PBEsol gives orthorhombic Ga2AuAgS4 (P2221, no. 17) (2 + 2 superlattice) a mass density of 5.612 g/cm3, a mean nearest-neighbour (NN) spacing of 2.351 angstrom, a cell parameter a of 5.630 angstrom, a length of lattice vector b of 10.65 angstrom, a c of 5.650 angstrom and an average distance between Ag and its 4 nearest neighbours of 2.495 angstrom.